According to PBE0-D3(BJ) on r2SCAN+rVV10 geometries, the reaction W-O + HCl → W-Cl + H-O of one molecule with one W-O bond in a-WO3 (for one representative 1.81 Å W–O bond, attacked W coordinated by 4 O, leaving O by 2 W, W–O–W angle 124°) (remark: not checked against measurements; a learned potential made the glass; its cells are open ones, with large voids; the search is unsure in glasses with a metal) has an initial-state energy (molecule next to the bond) referenced to the free gas and the bare glass of -0.54 eV.
According to RPBE, W diffusion along the (11-23)[1-100] symmetric tilt grain boundary in hcp Ru (remark: the same calculation in r2SCAN missed its lab check; may depend on the cell's width) has an activation energy difference relative to bulk diffusion, along the easiest direction of -2.34 eV and a segregation-corrected activation energy difference, Q_gb + E_seg − Q_bulk (easiest direction) of -2.61 eV.
At the r2SCAN+rVV10 level, one triplet O2 molecule in amorphous Y2O3 (at one cell's lowest site, centred 1.74 Å from the nearest atom of the undisturbed glass, closest contact O to O 2.43 Å) (remark: not checked against measurements; a learned potential made the glass; bonds of the glass change; the search can miss sites where the gas takes an electron or reacts; the gas is partly an ion, which semilocal DFT favours) shows a solution energy E_sol (gas-phase reference, negative = bound) of 0.41 eV and a zero-point energy (ZPE) contribution to the energy of solution of 0.04 eV.
According to r2SCAN, a free-standing 0.46 nm diameter [100] nanowire of Nb in Im-3m (3 atoms per repeat, 300 K, current along the wire) (remark: not checked against measurements; magnetic here, unlike the bulk, perhaps spuriously; functionals differ widely on its moments; another spin state competes) has a ballistic conductance G_b with E_F shifted by -0.2 eV of 3.74 G₀, a ballistic conductance G_b with E_F shifted by -0.1 eV of 2.80 G₀, a ballistic conductance G_b with E_F shifted by +0.1 eV of 2.06 G₀ and a ballistic conductance G_b with E_F shifted by +0.2 eV of 2.26 G₀.